DFT results

harmonic transition-state theory on RPBE//rev-vdW-DF2 gives the reaction CH3OH* → CH3O* + H* on Ru(0001) precovered with 11.8 F per nm² (1.02 nm² cell) (remark: the barrier may be too high, as the path starts above the reactants' lowest state) a log10 k_fwd (s⁻¹) at 200 °C of -6.3, a log10 k_fwd (s⁻¹) at 300 °C of -2.8, a log10 k_fwd (s⁻¹) at 400 °C of -0.3, a common logarithm of the rate constant of the back reaction in s⁻¹ per site, at 300 °C and unit coverages of 7.1 and a base-10 logarithm of the reaction probability per incident gas molecule at 300 °C, if not blocked by the layer of -15.7. harmonic transition-state theory on optB88-vdW//rev-vdW-DF2 predicts that the reaction IrCp(CO)2* → Ir(CO)2* + (Cp)* on Ir(211) precovered with 1.6 (Cp) per nm² (slab cell with a surface area of 1.82 nm²) (remark: the same calculation in rev-vdW-DF2 missed its lab check on clean surfaces' barriers; no saddle, and the path may rise further; may be too fast, as any rise to the separated fragments isn't counted) has a log10 k_fwd (s⁻¹) at 200 °C of 10.7, a log10 k_fwd (s⁻¹) at 300 °C of 11.1, a log10 k_fwd (s⁻¹) at 400 °C of 11.3 and a base-10 logarithm of the reaction probability per incident gas molecule at 300 °C, if not blocked by the layer of 0.0. harmonic transition-state theory on r²SCAN+rVV10//rev-vdW-DF2 predicts that the reaction CHCHCCH* + O* → CHCCHC* + OH* on Rh(100) (remark: the same calculation in rev-vdW-DF2 missed its lab check on barriers) has a log10 k_fwd (s⁻¹ per site, unit coverages) at 200 °C of 0.2, a log10 k_fwd (s⁻¹ per site, unit coverages) at 300 °C of 2.4, a log10 k_fwd (s⁻¹ per site, unit coverages) at 400 °C of 3.9 and a common logarithm of the rate constant of the back reaction in s⁻¹ per site, at 300 °C and unit coverages of 2.8.